DFT results

| Crystal | Symmetry | Method | Reflectivity (450 nm) [%] | Reflectivity (550 nm) [%] | Reflectivity (633 nm) [%] | Reflectivity (650 nm) [%] |
|---|---|---|---|---|---|---|
| BaAu6Si2 | P4/mmm | r2SCAN | 52 | 46 | 43 | 43 |